An In atom (neighbours O at 2.11, 2.12, 2.14, 2.19, 2.24 and 2.36 Å; nearest metal Ga at 3.00 Å; 5.23 Å from the defect) at an O vacancy (charge +1; the missing O was bonded to 1 In and 2 Zn; nearest metals Zn at 1.7 Å, In at 2.2 Å, Zn at 2.3 Å, Zn at 3.7 Å and In at 4.0 Å) in amorphous InGaZnO4 of low density (5.24 g/cm³) was studied in DFT-r2SCAN (remark: not checked against measurements; a learned potential made the glass; this method's Ga and In couplings were 30 to 70% too small in two measured radicals; the isotropic part lacks core polarization; this form is never the stable one in HSE06), where its Fermi contact term for ¹¹⁵In equals 104 MHz, its A_min(¹¹⁵In) (hyperfine principal value of smallest magnitude) equals 98.0 MHz, its ¹¹⁵In hyperfine interaction along the principal axis of second-strongest coupling equals 100 MHz and its principal ¹¹⁵In hyperfine coupling constant of greatest magnitude equals 113 MHz.